| Formula | System | Theory | Remark | Initial-state oxygen 1s core-electron binding energy minus its mean value in the film without defects [eV] | Initial-state O 1s core-level shift (CLS) from the same atom's binding energy in the pristine structure [eV] |
|---|---|---|---|---|---|
| glassy InGaZnO4 | O atom (bonded to 4 Zn; 2.98 Å from the defect) at an O vacancy holding two H (charge +2; as one H on metal and a hydroxyl; the missing O was bonded to 3 In and 1 Zn; nearest metals In at 2.0 Å, In at 2.3 Å, In at 2.4 Å, Zn at 2.4 Å and Zn at 3.0 Å) | r²SCAN | not checked against measurements; a learned potential made the glass; without the cell's charged background, about 0.2 eV higher per unit of positive charge; with the core hole its sign may differ | 0.34 | 0.34 |